Calculations on Mg3TeSe2 (space group Cc) with r2SCAN+rVV10 yield a modulus of rigidity (G) of 16 GPa and a Young modulus of 42 GPa.